[DFT (PBEsol)] SnGeSi₄ in P1̄, no. 2, uniaxial [010] strain of -1%: strain energy = 0.932 meV atom⁻¹, uniaxial stress (tension positive) = -1.317 GPa
[MS2] In₂AlPAs₂ in Cm, no. 8, under 4 GPa pressure: reciprocal of the direction-averaged inverse hole effective mass = 0.189 m0